La3IrO7 [Cmcm] by AM05 → density of states within about 0.4 eV of the Fermi level 0.407 states/eV per atom, spin polarisation near the Fermi level -39.01 %, largest spin moment on one atom 1.061 μB
Ta4Nb3 [R-3m] by GGA-PBEsol → density of states within about 0.4 eV of the Fermi level 1.345 states/eV per atom
trigonal GeSi$_7$C$_7$Sn [P3m1, trigonal], Ga-for-Si substitution (site 4 of 7), substituted fraction x = 1/21 by r2SCAN+D3(BJ) → density of states within about 0.4 eV of the Fermi level 0.065 states/eV per atom
cubic RhCuAl$_2$ [Fm$\bar{3}$m, cubic], neutral missing Rh atom, 32-atom host supercell by r2SCAN+SOC → density of states within about 0.4 eV of the Fermi level 0.361 states/eV per atom
L12 TiAl3 [Pm-3m], In substituting for Ti, 1 in 8 by BEEF-vdW → density of states within about 0.4 eV of the Fermi level 0.552 states/eV per atom
tetragonal Zr$_8$C$_4$O [P$\bar{4}$m2, tetragonal], B-for-C substitution (site 3 of 3), substituted fraction x = 1/8 by r2SCAN+SOC → density of states within about 0.4 eV of the Fermi level 0.486 states/eV per atom
trigonal molybdenum phosphide (MoP) [P3m1, trigonal], Pt-for-Mo substitution, substituted fraction x = 1/18 by optPBE-vdW → density of states within about 0.4 eV of the Fermi level 0.423 states/eV per atom
tetragonal Sr$_2$Ag$_3$AlSn$_4$ [P$\bar{4}$m2, tetragonal], neutral missing Sn atom (site 3 of 3), 30-atom host supercell by r2SCAN+rVV10+SOC → density of states within about 0.4 eV of the Fermi level 0.261 states/eV per atom